Calculated properties

Calculations on Si3CGe2 (space group Cm) with DFT (r2SCAN) yield a volume of 17.1 Å³ per atom. With DFT (r2SCAN), we obtain for Pb2TiSnO6 (space group No. 123) a volume of 12.9 Å³ per atom. With SCAN, we obtain for Cd2STe (space group No. 156) (ε_biax = -0.75% in the (0001) plane) a volume of 29.6 Å³ per atom. Calculations on NbWMo2 (space group No. 6) (ε_biax = +1% in the (001) plane) with DFT-PBEsol yield a volume of 16.1 Å³ per atom.